Simulation summary

| crystal | method | result |
|---|---|---|
| Al(CH3)Cl2/Al3Ti(110) (Al-terminated) | rev-vdW-DF2 | shortest Al-Ti distance (adsorbate Al, surface Ti) 2.81 Å; shortest bond from adsorbate Al to surface Al 2.98 Å; shortest Cl-Al distance (adsorbate Cl, surface Al) 2.34 Å; intra-adsorbate Al–C bond length 1.98 Å; intra-adsorbate C–H bond length 1.10 Å; intra-adsorbate Al–Cl bond length 2.42 Å |
| Al(N(CH3)2)I adsorbed on Al-terminated γ-TiAl(110) | rev-vdW-DF2 | shortest Al-Ti distance (adsorbate Al, surface Ti) 2.60 Å; shortest bond from adsorbate Al to surface Al 2.72 Å; shortest N-Al distance (adsorbate N, surface Al) 2.05 Å; intra-adsorbate Al–N bond length 1.96 Å; intra-adsorbate C–N bond length 1.48 Å; intra-adsorbate Al–I bond length 2.60 Å |